Ni (111)/ScPO4 (100) interface; r2SCAN+rVV10; spacing: 1.95 Å